First-principles data

## Si(100)-2×1:Cl, with a single Cl on every dimer atom, reaction Cl* + SiH3Me → H* + SiH2MeCl (SiH3Me = methylsilane), A = 1.18 nm² per cell
rev-vdW-DF2//r²SCAN+rVV10 results
remark: not checked against measurements
E(adsorbed products) − E(separated reactants): -0.07 eV
net reaction energy with reactants and products at infinite separation: -0.10 eV

## (110)-oriented W with a (2×1) superstructure of O in threefold hollows (one O per two surface W atoms), reaction HfCp(NMe2)3 → Hf(C5H5)(NMe2)2* + NMe2* (HfCp(NMe2)3 = (cyclopentadienyl)tris(dimethylamido)hafnium), A = 1.13 nm² per cell
r²SCAN+rVV10 results
remark: not checked against measurements
E(adsorbed products) − E(separated reactants): -2.56 eV

## the reaction Al(Me-amd)* → Al* + Me-amd* on Ru(10-11), Me-amd: N,N'-dimethylacetamidinate
r²SCAN+rVV10//rev-vdW-DF2 results
remark: this method puts whole depositions too far uphill
ΔE_rxn (species adsorbed separately): -0.19 eV

## OH* → H* + O* on Ni-terminated δ-Ni2Si(100) (b < a < c setting)
RPBE//rev-vdW-DF2 results
remark: not checked against measurements
ΔE_rxn (species adsorbed separately): 0.13 eV